Computed values

[r2SCAN+rVV10] amorphous Al2O3 surface bearing 7.2 OH groups per nm², reaction C7H5O2* + H* → PhCOOH at a full inhibitor layer of benzoic acid (bound by PhCOOH + OH* → C7H5O2* + H2O; 4.5 per nm²), 1.11 nm² cell (remark: this method missed its lab check on layers' densities and losses; one patch of a glass that a learned potential made; the saddle may be that of another motion; the slab has a lower form): E_a = 1.22 eV
[HSE06-D3(BJ)//r2SCAN+rVV10] methylated amorphous SiO2 (a model of SiOCH), with 2.8 Si-CH3 and 1.4 OH per nm², reaction O-H* + Mn(EtCp)2 → O-Mn(EtCp)* + EtCpH (Mn(EtCp)2 = bis(ethylcyclopentadienyl)manganese), 1.45 nm² cell (remark: r2SCAN+rVV10 missed its lab check on barriers; one patch of a glass that a learned potential made; the gas's spin state is unsure; the slab may have a lower form): transition-state energy referenced to the reactants at infinite separation = -0.82 eV